DFT results

| Formula | Symmetry | Functional | Result |
|---|---|---|---|
| NbV6W2 | P-1 | DFT (r2SCAN) | 4d-projected local density of states at the Fermi level per eV per niobium atom 0.61; 3d-projected local density of states at the Fermi level per eV per vanadium atom 1.09; 5d-projected local density of states at the Fermi level per eV per tungsten atom 0.49 |
| Ti6Ir7Ga16 | Fm-3m | DFT (r2SCAN) | 3d-projected local density of states at the Fermi level per eV per titanium atom 0.92; 5d-projected local density of states at the Fermi level per eV per iridium atom 0.34; 4s-projected local density of states at the Fermi level per eV per gallium atom 0.014; 4p-projected local density of states at the Fermi level per eV per gallium atom 0.19 |